CCSD(T) with measured sublimation enthalpies run on reaction Ru(cymene)(chd)(g) + (CH3)3CNH2(g) → Ru(s) + C6H6(g) + 13/2 C2H4(g) + HCN(g), chd: 1,3-cyclohexadiene, cymene: p-cymene finished: ΔH_rxn(298 K) = 5.74 eV
ωB97M-V with measured sublimation enthalpies run on the reaction Mo((CH3)3CN)2(N(CH3)2)2(g) + 3 H2(g) → Mo(s) + 4 HCN(g) + 8 CH4(g) (remark: this method missed its lab check) finished: ΔH_rxn(298 K) = -0.30 eV
ωB97M(2) with measured sublimation enthalpies run on reaction Rh(acac)3(g) + 3/2 H2(g) → Rh(s) + 3 CH3CCH(g) + 3 CH2CO(g) + 3 H2O(g), acac: acetylacetonate (remark: the same calculation in ωB97M-V missed its lab check) finished: ΔH_rxn(298 K) = 8.24 eV
ωB97M(2) with measured sublimation enthalpies run on reaction Ir(acac)(CO)2(g) + 1/2 chd(g) → Ir(s) + Hacac(g) + 1/2 C6H6(g) + 2 CO(g), Hacac: acetylacetone (enol), acac: acetylacetonate, chd: 1,3-cyclohexadiene (remark: the same calculation in ωB97M-V missed its lab check) finished: ΔH_rxn(298 K) = 1.10 eV